DFT results

Task: estimate the PBEsol result for neutral V_Ge in γ-Mg₂GeO₄ (28-atom cell, chemical potentials of the pure elements) (remark: doubtful: the cell, or its vacuum, may be too small for this result).
Answer: E_form 12.46 eV

Q: What does MACE-MPA-0 (machine-learned potential) give for neutral V_Hf in anatase HfO₂ (I4₁/amd) (in the hafnium-rich limit, using a cell of 30 atoms)?
A: The E_form is 16.39 eV.

Q: What does PBEsol give for neutral V_Ba in BaPd₂As₂ (P2/m) (30-atom cell, chemical potentials of the pure elements)?
A: The E_form is 4.04 eV.

Q: What does MACE-MPA-0 (machine-learned potential) give for neutral V_O (6-fold site) in Sr₂ZrRuO₆ (I4/m) (30-atom cell, chemical potentials of the pure elements)?
A: The E_form is 4.52 eV.